Computed values

| compound | system | method | remark | C_Q (e²qQ/h) of ⁷¹Ga [MHz] |
|---|---|---|---|---|
| amorphous InGaZnO4 of low density (5.53 g/cm³) | Ga atom (bonded to 4 O; 2.23 Å from the defect) at interstitial H (charge -1; as a hydroxyl; nearest metals Ga at 2.2 Å, Zn at 2.4 Å, In at 2.7 Å, Ga at 2.8 Å and Zn at 2.9 Å) | HSE06 on r²SCAN geometries | such values missed their lab check; a learned potential made the glass; metals trap two of the electrons, and in HSE06 such forms are almost never as stable as charge +1; includes a lasting rearrangement of the glass; the sign means little, as η is near 1 | -15.9 |